| Formula | Space group | Case | Theory | Strain energy [meV atom⁻¹] | Uniaxial tensile stress (negative in compression) [GPa] |
|---|---|---|---|---|---|
| delafossite silver aluminate | R3̄m, No. 166 | -2.4% uniaxial strain along [0001] | PET-OMat-S (machine-learned potential) | 8.883 | -10.70 |